Computed values

ScIBr [P2$_1$/m], 2D form, 3 monolayers by rVV10 → cleavage energy E$_{cl}$ 0.30 J m⁻²
TiIr3 [P63/mmc] by GGA-PBEsol → ΔH$_f$ -0.67 eV atom⁻¹
beta-lead(II) oxide by HSE06+D3 → m$_e$* 0.39 m_e
Al$_4$PAsSb$_2$ [Amm2] by r²SCAN → harmonic average of the effective mass of holes over crystal directions 0.241 m_e, Hill shear modulus 39.15 GPa, polycrystalline Young's modulus (Hill) 98.36 GPa, Poisson's ratio ν$_H$ in the Hill approximation 0.256, calculated Vickers hardness (empirical relation) 5.912 GPa, longitudinal sound velocity v$_l$ (polycrystalline) 5.649 km s⁻¹
Co2AgAl [P-6m2], (11-20) surface, 8.0 Å film by HSE (remark: doubtful: the run may have ended in a false, metastable or unconverged electronic or spin state) → mean density of states in a window of roughly ±0.2 eV centred on E$_F$ 0.184 states/eV per atom, DOS spin polarization near E$_F$ 71.10 %, maximum spin magnetic moment on a single atom 2.045 μB
CuIn$_2$Sn$_2$ [C2/c], (010) slab, 11.5 Å thick film by HSE → calculated band gap 0.00 eV
YInI6, neutral Y-on-In antisite in a sheet, 32-atom cell by HSE → calculated max. energy gap near E$_F$ 2.838 eV, calculated HOMO-LUMO gap 2.838 eV
LiIO3 [P3], neutral I vacancy, 30-atom cell by mBJ → calculated HOMO-LUMO gap 0.000 eV
Ca$_3$Ir$_2$Ga [R$\bar{3}$c], v$_{Ir}^{0}$, simulation box of 24 atoms by r²SCAN → mean density of states in a window of roughly ±0.4 eV centred on E$_F$ 0.523 states/eV per atom
ZrPS [P4/nmm], (100) slab, 3.6 Å thick film by r²SCAN+SOC → mean density of states in a window of roughly ±0.2 eV centred on E$_F$ 0.883 states/eV per atom
Ba$_2$Ag$_4$Ga$_3$Al [C222] by r²SCAN → mean density of states in a window of roughly ±0.4 eV centred on E$_F$ 0.565 states/eV per atom
V$_4$MoMn$_5$ [P4/mmm], (110) slab, 4.0 Å thick film by r²SCAN → mean NN distance 2.305 Å, slab thickness between the outermost nuclei 2.130 Å, minimum distance between any two atoms 2.284 Å
MoSi$_2$O$_6$ [C2/c] by HSE → minimum distance between any two atoms 1.595 Å
Y5Pd4Ga [P4/mmm], neutral B interstitial, 40-atom cell, from the pure elements by r²SCAN+rVV10 → E$_{form}$ 0.86 eV
ZrZn$_2$Sb [I$\bar{4}$m2] by PET-MAD-S 1.6 (machine-learned potential) → ΔH$_f$ -0.35 eV atom⁻¹
Ta2TiCr3P3 [Amm2] by optB88-vdW → mean density of states in a window of roughly ±0.4 eV centred on E$_F$ 0.594 states/eV per atom, mixing enthalpy with respect to P$\bar{6}$2m TaCrP and P$\bar{6}$2m TiCrP -22.52 meV atom⁻¹